Simulation summary

According to r2SCAN+rVV10, Sr/Ta co-substituted Pca2₁ ZrO2 (Sr on 6.25% of cation sites, Ta on 12.5% of cation sites) (zero stress, one Zr26Ta4Sr2O64 special quasirandom structure (SQS)) has a mean Born effective charge of Ta of 6.29 e, a mean Born effective charge of Zr of 5.40 e, a mean Born effective charge of Sr of 2.64 e and a mean Born effective charge of O of -2.67 e.